Simulation summary

| formula | symmetry | functional | calculated Eg [eV] |
|---|---|---|---|
| Ba2SrAl2Sb4 | C2/m, #12 | HSE06 | 0.24 |